DFT results

Formula  Symmetry  Case  Method  Result
NbInC2  No. 186  -  RPBE  lowest zone-centre optic mode frequency (negative when imaginary) 57.32 cm^-1
TaNBr  No. 164  -  PBE  mean density of states in a window of roughly ±0.4 eV centred on E_F 0.519 states/eV per atom
Ag2H2PCl  No. 6  -  PBE+D3(BJ)  volume per atom 17 Å³/atom
ordered Ga0.8Al0.2N  No. 160  +2.25% shear strain between [1-100] and [0001]  SevenNet-0+D3(BJ) (machine-learned potential)  strain energy per atom 1.378 meV per atom; shear component of the stress tensor 1.732 GPa